Formula, Space group, System, Functional, Calculated E_gap [eV]
Be₄S₃O, "P4̄3m, no. 215", -, r2SCAN0+SOC, 4.50
GeSi₃C₄, "P4̄m2, no. 115", uniaxially strained by +1.5% along [001], HISS, 2.64
Ca₂SnGeCl₈, "P1̄, no. 2", -, HSEsol, 3.63
CaCu₅, "F4̄3m, no. 216", at the lattice parameters of LaCu₅, rSCAN, 0.00